Task: estimate the ωB97X-D3(BJ) result for gaseous Ni(OH)(iPr-amd) (name: (N,N'-diisopropylacetamidinato)(hydroxo)nickel).
Answer: Ni-O distance 1.772 Å, shortest Ni-N distance (center to ligand) 1.912 Å, longest Ni-N distance (center to ligand) 2.066 Å, N-Ni-N angle 67 degrees, smallest N-Ni-O angle 122 degrees and largest N-Ni-O angle 171 degrees